Simulation summary

[r2SCAN+rVV10] Ge5F12 (space group No. 14): VB1–VB2 splitting = 0.00 eV
[r2SCAN] Ti2O9P2 (space group No. 2): C11 = 111 GPa, C12 = 25.0 GPa, C13 = 28.6 GPa, C22 = 34.0 GPa, C23 = 25.8 GPa, C33 = 89.5 GPa